ordered BeTe$_{0.5}$Se$_{0.5}$ (I$\bar{4}$2d) by r²SCAN => static dielectric constant 8.0
CdCl2 (R-3m) by r2SCAN and r2SCAN+rVV10 => static dielectric constant 6.4
zirconium disulphide (ZrS$_{2}$) (P6$_{3}$mc) by r2SCAN and r2SCAN+rVV10 => static dielectric constant 29.9 [experiment: ZrS2 (CdI2 type, P-3m1): static permittivity = 34.5 (in the basal plane, 298 K, infrared reflectance)]
vacancy-ordered double perovskite Cs2PtCl6 (Fm-3m) by r2SCAN and r2SCAN+rVV10 => static dielectric constant 4.8
Cl2 Ni3 O10 Se4 (C2/m) by r2SCAN+U and HSE06 => static dielectric constant 7.3
CrWO3 (P21/c) by r2SCAN+U and HSE06 => static dielectric constant 14.0
α-quartz-type iron(III) phosphate (P3$_{1}$21) by r2SCAN+U and HSE06 => static dielectric constant 6.3
F3 S1 V1 (P2$_{1}$/c) by r2SCAN+U and HSE06 => static dielectric constant 6.8
Sr3InCrO6 (R-3c) by r2SCAN+U and HSE06 => static dielectric constant 12.5
As1 Cu1 O2 (C2) by r²SCAN => static dielectric constant 8.1
Ba1 O14 P4 Sc2 (P$\bar{1}$) by r²SCAN => static dielectric constant 8.3
lutetium carbodiimide (Lu$_{2}$(CN$_{2}$)$_{3}$) (R32) by r²SCAN => static dielectric constant 8.6
ordered Cs$_{2}$K$_{0.5}$Li$_{0.5}$GaF$_{6}$ (R$\bar{3}$m) by r²SCAN => static dielectric constant 7.2
Bi6 O16 S2 Zn1 (C2) by r²SCAN => static dielectric constant 23.9
BiScF6 (R-3) by r²SCAN => static dielectric constant 10.0
CdGa4P4S (R3m) by r²SCAN => static dielectric constant 11.1
MnPS3 (R-3) by PBEsol+U => static dielectric constant 9.3
C3 Sr3 Te1 (P$\bar{6}$m2) by r²SCAN => static dielectric constant 15.5
La3YO6 (Ia-3) by r²SCAN => static dielectric constant 16.4
Bi1 Fe2 O6 Y1 (R3) by r2SCAN+U and HSE06 => static dielectric constant 31.4
copper(II) hydroxyfluoride (Cu(OH)F) (P2$_{1}$/c) by r2SCAN+rVV10 and HSE06 => static dielectric constant 6.0
Ba1 Ca1 Sn1 (Pnma) by r²SCAN => static dielectric constant 26.0
Cs4 H10 Mg3 (Cmce) by r²SCAN => static dielectric constant 8.2
Br4 Fe3 O4 Sb2 (Cmce) by r2SCAN+U+rVV10 and HSE06 (remark: has imaginary modes) => static dielectric constant 18.3
ordered Hf$_{0.75}$Zr$_{0.25}$O$_{2}$ (P1) by r²SCAN => static dielectric constant 22.6
F1 Se2 (P1) by r2SCAN and r2SCAN+rVV10 => static dielectric constant 13.1
Ag2 S4 Si1 Sr1 (I222) by r²SCAN => static dielectric constant 12.3
Ag1 As1 O5 Zr1 (C2/c) by r²SCAN (remark: has imaginary modes) => static dielectric constant 19.6
H2 O5 V2 (C2/m) by r2SCAN+U+rVV10 and HSE06 => static dielectric constant 36.0
Cr1 Mg1 N2 (P6$_{3}$/mmc) by r2SCAN and HSE06 => static dielectric constant 20.0
Co1 Mg1 O4 Sn1 (Imma) by r2SCAN+U and HSE06 => static dielectric constant 8.7
AgCu2VSe4 (P-42m) by r²SCAN => static dielectric constant 7.6